DFT results

amorphous SiO2 with 4.1 OH per nm², band of the Hf-N stretch of N bonded to two C and Hf (mixed with the N-C stretch of CH3 bonded to N; the lower in wavenumber of 2 such; one mode per cell) at the reacting site before the step O-H* + (O)2Hf(NEtMe)2* → (O)3Hf(NEtMe)* + HNEtMe (earlier: Hf(NEtMe)4 binds at O-H and loses NEtMe as HNEtMe, then the grafted group loses NEtMe as HNEtMe to another O-H), 1.5 nm² cell; r²SCAN+rVV10 (remark: such values missed their lab check in r2SCAN+rVV10; one small patch, and a learned potential made the glass); harmonic frequency ω 540 cm⁻¹; harmonic wavenumber ν̃ of the deuterated analogue (D instead of H) 486 cm⁻¹